tetragonal PtCo₃Al₄ in #123, +1.5% strain along [110], no Poisson relaxation; PET-MAD-S 1.6 (machine-learned potential); strain energy per atom 2.522 meV/atom; uniaxial tensile stress (negative in compression) 4.385 GPa
rhombohedral Mn₃MoO₆ in #148; HSEsol; E_onset (α = 10 μm⁻¹) 1.406 eV; refractive index n (λ = 193 nm) 1.915; extinction coefficient at 193 nm 0.809
TaNbAs2 in Imm2, +1.2% biaxial strain in the (001) plane; HSE06; atomic volume 17.3 Å^3/atom
CdCr2VO6 in R3, R3 order with 100% unlike pairs; PBEsol; calculated band gap 0.00 eV
rhombohedral BaIrRh₂In₄ in #166; HSE06; stiffness matrix element C33 86.73 GPa; stiffness matrix element C44 38.39 GPa; Voigt-Reuss-Hill Poisson ratio ν_VRH 0.260; longitudinal wave velocity of the polycrystalline aggregate 3.757 km/s; transverse elastic wave velocity in the polycrystal 2.139 km/s; θD^el 250.4 K
hexagonal Hf₆GeAs₂ in #189, ordered, space group P-62m, 42% unlike pairs; PET-MAD-S 1.6 (machine-learned potential); atomic volume 19.2 Å^3/atom
tetragonal MgScSi₆ in #123; LDA; density of states within about 0.2 eV of the Fermi energy 0.359 states/eV per atom
monoclinic Cu₄AlInS₆ in #8, +1% uniaxial deformation along [001]; HISS; atomic volume 19.1 Å^3/atom
triclinic C₅H₁₀N₁₀O₂ in #2; r²SCAN+D3(BJ)-ATM; orientationally averaged effective hole mass (harmonic average) 4.338 m_e
orthorhombic NbCoNiCu in #47; PBEsol; lowest zone-center optical phonon frequency (negative if imaginary) 149.4 cm^-1
monoclinic Bi₂GaSbTe₆ in #6; rVV10; atomic volume 33.9 Å^3/atom
monoclinic C₁₀H₈BrP₃O₂ in #11; r²SCAN+rVV10; calculated direct band gap 2.620 eV
rhombohedral Ca₂AuP in #160; WC; lowest zone-center optical phonon frequency (negative if imaginary) 80.85 cm^-1
LaPtPb2 in P4/nmm; PBEsol; ΔEf -0.59 eV per atom
orthorhombic Cs₂SnBrCl₃I₂ in #38; PBE0-1/3; calculated band gap 3.43 eV
tetragonal LiCd₂GaTe₄ in #121, lattice fixed to that of LiCd₂InTe₄; PBEsol (remark: doubtful); orientationally averaged effective hole mass (harmonic average) 0.252 m_e
tetragonal Y₂Pt₄ZnGa₃ in #115, -3.6% uniaxial deformation along [110]; LDA; density of states within about 0.2 eV of the Fermi energy 0.428 states/eV per atom
trigonal W₂Mo₂Se₃Te₅ in #156, -3% (0001) biaxial strain; rSCAN; average electron effective mass 0.47 m_e
trigonal Mg₂In₂Se₃Te₂ in #164; r2SCAN; average electron effective mass 0.29 m_e
monoclinic CuBiO₂ in #11; SevenNet-0 (machine-learned potential); energy relative to the Pma2 phase -180.9 meV/atom
monoclinic Pb₄Bi₄Se₅Te₅ in #6, +0.8% (001) biaxial strain; HSE06@PBE; calculated band gap 0.99 eV
tetragonal BaAg₂Ge₂ in #139, +0.8% uniaxial deformation along [100]; PBEsol; density of states within about 0.2 eV of the Fermi energy 0.359 states/eV per atom; strain energy per atom 0.349 meV/atom; uniaxial tensile stress (negative in compression) 0.750 GPa
trigonal In₃Al₅N₇P in #156; HSE06; calculated band gap 0.00 eV
tetragonal BaPdGa₆ in #123, +2% (001) biaxial strain; PBEsol; atomic volume 20.4 Å^3/atom
tetragonal Fe₅Ge in #123; MS1; magnetic moment 2.03 μ_B/atom
tetragonal Pt₅AuP in #123; SCAN (remark: doubtful: it includes the strain energy of another functional's geometry); ΔEf -0.20 eV per atom
triclinic C₉H₆FNO₃Se in #2; HSE12s (remark: doubtful); orientationally averaged effective hole mass (harmonic average) 3.247 m_e
Al2Si2O7 in Fd-3m; rigid-ion Morse (force field); stiffness matrix element C11 582.8 GPa; stiffness matrix element C12 111.4 GPa; stiffness matrix element C44 -13.32 GPa
rhombohedral Cd₃HgZn₄Te₈ in #160; HSE06; calculated band gap 1.20 eV
rhombohedral Ca₂Ir₃Sn in #166; MACE-MPA-0 (machine-learned potential); Hill-averaged shear modulus GH 46.78 GPa; aggregate Young's modulus Y (VRH) 125.4 GPa; stiffness matrix element C11 198.4 GPa; stiffness matrix element C12 98.41 GPa; stiffness matrix element C13 94.77 GPa; stiffness matrix element C33 202.8 GPa
Na3Mn2BiO6 in C2, +0.75% biaxial strain in the (001) plane; EV93 (remark: doubtful); orientationally averaged effective hole mass (harmonic average) 1.937 m_e
rhombohedral Zn₂LaBiO₆ in #148, [11-20], [1-100] shear strain component = +5.4%; evGW@r²SCAN; calculated direct band gap 4.434 eV